First-principles data

Co6 P4 Y1 (space group P-6m2, No. 187) / r²SCAN / density: 7.30 g/cm³ / ΔE vs. competing phases: 33 meV atom⁻¹ / E_coh per atom: 4.87 eV per atom / total density of states (TDOS) at E_F: 0.31 per eV per atom
Hg1 Se2 Te1 (space group P2_1/c, No. 14) / r2SCAN+rVV10 / density: 6.97 g/cm³ / ΔE vs. competing phases: 51 meV atom⁻¹ / E_coh per atom: 2.25 eV per atom